Calculated properties

Within r²SCAN, a Ga atom (bonded to 4 O; 3.28 Å from the defect) at interstitial H (charge -1; as a hydroxyl; nearest metals Zn at 2.3 Å, Zn at 2.5 Å, Zn at 2.6 Å, In at 2.7 Å and Ga at 3.3 Å) in amorphous InGaZnO4 (remark: such values missed their lab check; a learned potential made the glass; it may ionize in a larger cell; metals trap two of the electrons, and in HSE06 such forms are almost never as stable as charge +1) is found to have a nuclear quadrupole coupling constant C_Q of ⁷¹Ga of -17.2 MHz and an electric field gradient asymmetry parameter of 0.84. *CH3C(CH)O → *CH3C(C)O + *H over Ru(10-15) was studied in rev-vdW-DF2 (remark: not checked against measurements), where its energy of reaction with all species adsorbed separately equals -0.82 eV. The band of the Si-Cl stretch of Cl bonded to Si (mixed with the motion of the slab's own bonds; one mode per cell) at the reacting site before the step Cl* + H* → HCl(g) (at two bonded surface atoms (Si-Cl and Ge-H)) on H-terminated Si(110) (apart from the reaction site) (slab model with a cell area of 1.3 nm²) was studied in rev-vdW-DF2, where its mean bond length ⟨r⟩ of the stretching bonds equals 2.107 Å. Within optB88-vdW//rev-vdW-DF2, the reaction Al(CH3)3F* → Al(CH3)3* + F* on Mo(111) (remark: this method puts whole depositions too far uphill) is found to have an energy of reaction with all species adsorbed separately of -0.94 eV. a polar o-phase (Pca21) HfO2 (101) film with 8 layers of metal ions and vacuum on both sides (polar axis along c, under +1.5% biaxial strain, clean surfaces) was studied in LDA on r2SCAN+rVV10 geometries (remark: not checked against measurements; it may have no barrier to the lower form; only metastable), where its vacuum level of the positively polarized surface relative to the negatively polarized surface equals -1.93 eV. Within rev-vdW-DF2 on r2SCAN+rVV10 geometries, one CH4 molecule in a-SiO2 after densification (deepest energy well in a single cell, centered 2.68 Å from the closest atom of the undisturbed matrix, with a closest contact of 2.35 Å between H and O) (remark: not checked against measurements; the glass is a bond-switching model) is found to have an E_sol (vs. free gas, < 0 if bound) of 0.21 eV. Within HSE06, Pca2₁ Hf0.5Zr0.5O2 with 12.5% Bi on cation sites, compensated by vacancies on 3.12% of O sites (stress-free, Hf14Zr14Bi4O62 SQS supercell, one configuration) (remark: not checked against measurements) is found to have a lattice constant a of 5.346 Å, a b-axis length of 5.101 Å and a c lattice parameter of 5.130 Å. H at the O position (HO) in sinoite (disilicon dinitride oxide) was studied in G₀W₀@r2SCAN + r2SCAN relaxation energies (remark: the carriers may be the host's own; the host's gap may be too narrow; the carriers probably lie mostly on the host's atoms; not converged with the cell's size; not checked against measurements), where its charge-state transition level (+/-) referenced to the VBM equals 4.28 eV. the gas-phase ion-pair formation e⁻ + BMe2(SiCl3) → BMe(SiCl3)⁺ + CH3⁻ + e⁻ was studied in CCSD(T)//ωB97X-D3(BJ) (remark: not checked against measurements), where its thermochemical threshold at 0 K equals 11.26 eV. Within HSE06 on r2SCAN geometries, an In atom (bonded to 6 O; 3.77 Å from the defect) at an O vacancy holding two H (charge 0; as two H on metals; the missing O was bonded to 3 In; nearest metals In at 2.0 Å, In at 2.2 Å, In at 2.5 Å, Zn at 2.6 Å and In at 3.6 Å) in a-InGaZnO (In:Ga:Zn = 3:1:1) (remark: such values missed their lab check, which had only other elements; a learned potential made the glass) is found to have a C_Q (e²qQ/h) of ¹¹⁵In of -352 MHz. Within r2SCAN+rVV10, an isolated slab with 8 metal-atom layers built from bulk P21/c Hf0.5Zr0.5O2 in the (-101) orientation (hafnium and zirconium occupying alternate planes, 5 H2O added to each face of the 35 Å² cell) (remark: the same calculation in HSE06 missed its lab check; some molecules are loosely bound and turn easily; sensitive to the arrangement of H; the k-mesh can miss a band edge) is found to have a depth of the bulk valence band maximum below the average of the two surface vacuum levels of 6.28 eV. Within r²SCAN, an In atom (neighbours O at 2.09, 2.13, 2.16, 2.20 and 2.21 Å; nearest metal Zn at 3.14 Å; 2.42 Å from the defect) at an O vacancy (charge +1; the missing O was bonded to 3 In and 2 Zn; nearest metals Zn at 1.8 Å, In at 2.2 Å, In at 2.4 Å, Zn at 2.5 Å and In at 2.7 Å) in amorphous oxide of In and Zn in the atomic ratio 1:2 (remark: not checked against measurements; a learned potential made the glass; it may ionize in a larger cell; this method's Ga and In couplings were 30 to 70% too small in two measured radicals; the isotropic part lacks core polarization; this form is never the stable one in HSE06) is found to have a Fermi contact term for ¹¹⁵In of 85.0 MHz, a ¹¹⁵In hyperfine coupling tensor principal component (smallest in magnitude) of 81.0 MHz, a ¹¹⁵In A-tensor principal value (middle by absolute value) of 82.0 MHz and a principal value of A(¹¹⁵In) with the largest magnitude of 91.0 MHz. 4H-SiC (P63mc) with Sn on 2.08% of the C sites (1.0×10²¹ cm⁻³) (periodic array of neutral dopants, site beside 4 Si (hexagonal), at the undoped r2SCAN lattice, site symmetry 3m, no spin-orbit coupling) was studied in r²SCAN (remark: not checked against measurements; another form is close in energy, and other methods may prefer it), where its conduction-band shift ΔEc relative to the undoped crystal, aligned at the host cores equals -0.038 eV, its remaining spectral weight at the bottom of the conduction band equals 95 % and its Sn contribution to the conduction band minimum equals 3.1 %. Within rev-vdW-DF2//r2SCAN+rVV10, the reaction HfCp(NMe2)3 → C11H22HfN3* + H* (by C-H scission; HfCp(NMe2)3 = (cyclopentadienyl)tris(dimethylamido)hafnium) at a full inhibitor layer of diethyl sulfide (bound by Et2S → C2H5S* + C2H5*; 2.7 per nm²) on bare W(110) surface (1.48 nm² periodic slab model) (remark: not checked against measurements; the inhibitors move aside, over an unknown barrier) is found to have a transition-state level, with the zero of energy at the separated reactants of 0.96 eV, a reaction barrier from the adsorbed state of 1.60 eV, an increase in TS energy caused by the inhibitor, relative to the uninhibited surface, each at its best site of 3.63 eV and a ΔEr for forming the adsorbed products from the non-interacting reactants of 0.69 eV. Within PBEsol, P42/nmc tetragonal HfO2:N (3.12% of anion sites) with charge-compensating V_O (1.56% of O sites) (pseudomorphic to the polar phase's (111) plane biaxially strained by 0%, adopting its own minimum-energy orientation, Hf32O61N2 cell) (remark: the same calculation in r2SCAN+rVV10 missed its lab check; the tetragonal cell is distorted, and is tetragonal only on average) is found to have an orientationally averaged static dielectric constant, clamped cell of 37.7, a strain-clamped static relative permittivity normal to the film, c axis at about 55° to the normal of 33.7, a minimum principal static dielectric constant (clamped, constant strain) of 21.0, an intermediate principal low-frequency dielectric constant at constant strain, ionic plus electronic of 39.4 and a largest principal static εr at constant strain of 52.7. A Si dangling bond (backed by two Si and one Ge, a model of the Pb1 centre) near the interface of SiO2 on Si0.75Ge0.25(001) pseudomorphic to Si (1.0 Å into the Si0.75Ge0.25 from interface 1, total charge 0, reaction: Si• + HF → Si-F + H) was studied in r²SCAN (remark: one path at one site in one model; an end point may not be fully relaxed; the path dips below its start; not checked against measurements), where its energy of the final state relative to the initial state equals 0.65 eV. The reaction N-H* + HfCl4 → N-HfCl3* + HCl at a full inhibitor layer of pivalic acid (bound by tBuCOOH + NH2* → C5H9O2* + NH3; 3.4 per nm²) on amorphous Si3N4, surface groups: 4.3 NH2/nm² + 4.3 NH/nm² (surface cell area 1.16 nm², p = 10 Pa) was studied in transition-state theory on ωB97M-V//r2SCAN+rVV10 (remark: not checked against measurements; from a constrained structure, not a true saddle; its edge-sharing tetrahedra may be unusually reactive; one patch of a glass that a learned potential made; the slab has a lower form; with estimated vibrations), where its Arrhenius activation energy of the reaction from the adsorbed state at 250 °C equals 3.12 eV, its base-10 logarithm of the unimolecular rate constant from the adsorbed state in s⁻¹ at 250 °C equals -19.3 and its log10 of the reactive sticking probability at 250 °C equals -32.6. An In atom (bonded to 6 O at 2.11 to 2.31 Å) in a-InGaZnO (In:Ga:Zn = 10:1:1) (no defects, quench #1) was studied in r²SCAN (remark: such values missed their lab check, which had only other elements; a learned potential made the glass; the sign means little, as η is near 1), where its C_Q (e²qQ/h) of ¹¹⁵In equals -121 MHz and its electric field gradient asymmetry parameter equals 0.98. Within one-shot HSE06 on r2SCAN+rVV10 orbitals and geometries, the 5-cation-layer CeO2(111) slab (fluorite, Fm-3m) in vacuum (double-sided H2O adsorption, 1 per side per 51 Å² cell) (remark: not checked against measurements) is found to have an energy relative to the bulk cubic (fluorite, Fm-3m) phase and free H2O at 0 K of 206.4 meV per cation. Within LDA on r2SCAN+rVV10 geometries, a free-standing (010) nanosheet of β-Ga2O3 (C2/m) containing 10 layers of cations (Miller indices referred to a 12.2 × 3.0 × 5.8 Å cell, under -2% biaxial strain, clean surfaces) (remark: not checked against measurements) is found to have a surface energy γ (mean of both faces, relative to the equally strained crystal) of 1.85 J/m2, an energy relative to the bulk β (C2/m) phase without strain of 387.0 meV per cation, an energy of the equally strained crystal that it was cut from relative to the bulk β (C2/m) phase without strain of 3.5 meV per cation and an absolute vacuum-level difference between the two surfaces of 0.00 eV. Within r²SCAN, wurtzite AlN co-doped with Mg (16.7% of cation sites) and Sn (16.7% of cation sites) (stress-free, Al32Mg8Sn8N48 SQS supercell, one configuration, monodomain) (remark: not checked against measurements) is found to have a piezoelectric modulus e33 of 1.49 C m⁻², a piezoelectric modulus e31 of -0.61 C m⁻², a piezoelectric modulus e15 of -0.35 C m⁻² and an effective piezoelectric stress coefficient e31,f of a clamped film of -1.09 C m⁻². Within r2SCAN+rVV10, one NO molecule in amorphous silicon nitride with 20 at.% incorporated H (SiN:H, simulated as Si44N62H26) (most stable site in a single supercell, center 1.69 Å from the nearest unperturbed host atom, shortest guest–host distance d(N–N) = 2.11 Å, static) (remark: the glass is a bond-switching model; the search can miss sites where the gas takes an electron or reacts) is found to have an overall charge on the molecule by Bader partitioning of -0.28 e, a ratio of the molecule's spin magnetic moment to its gas-phase value of 0.99, a length of the intramolecular bond (r_intra) of 1.196 Å, a max. glass-atom displacement of 0.61 Å and a strain energy stored in the glass of 0.23 eV. the gas-phase dissociative ionization e⁻ + AlCl3(NHMe2) → AlCl3⁺ + HNMe2 + 2 e⁻ was studied in CCSD(T)//ωB97X-D3(BJ) (remark: not checked against measurements), where its thermochemical threshold at 0 K equals 13.43 eV.